DFT results

Formula; Symmetry; Method; Formation energy per atom [eV per atom]
Mg3Al8; C2/m; r²SCAN; 0.0
cubic FeNiRhZn; F-43m; r²SCAN; -0.3
orthorhombic C₅H₉N₂O₈Y; C222₁; r²SCAN+rVV10; -1.1
monoclinic TlCuScS₃; P2₁/m; r²SCAN; -1.1
rhombohedral LiCuF₂; R-3m; r²SCAN; -2.2
trigonal HgP₂; P-3m1; r²SCAN+rVV10; 0.0
YTiSi2O7; C2; r²SCAN+U; -3.4
rhombohedral Ti₃Co₄Cu; R-3m; r²SCAN; -0.3